DFT results

Within HSE06, the (100) surface of MgSeO4 (I-4) (13.5 Å film) is found to have an electron affinity of 4.44 eV.
A freestanding sheet of LiCN4H2O (P-1) (1 layer) was studied in PBEsol+D3, where its electron affinity equals 1.19 eV.
Within HSE06+D3(BJ), a freestanding sheet of MoCu2Br6 (R-3) (2 layers) (remark: doubtful) is found to have an electron affinity of 6.26 eV.
Within PBEsol, Br substituting for I in a sheet of AcPtI (12.5% Br) is found to have an electron affinity of 3.98 eV.
The (110) surface of Y3CuO6 (P-1) (8.6 Å film) was studied in r2SCAN+D3(BJ), where its electron affinity equals 4.58 eV.
Within r2SCAN, a thin (010)-oriented layer of YbF3 (about 10 Å thick, with Br for the outermost F) (remark: doubtful: the result may owe much to the strain of another method's geometry; 4f levels left out) is found to have an electron affinity of 5.44 eV.
Within vdW-DF3-opt2, a freestanding sheet of Au2MgF8 (C2/m) (2 layers) is found to have an electron affinity of 6.39 eV.
Within HSE12, a freestanding sheet of TiHfSe4 (C2/m) (2 layers) (remark: doubtful: this k-mesh is coarse for a metal) is found to have an electron affinity of 4.95 eV.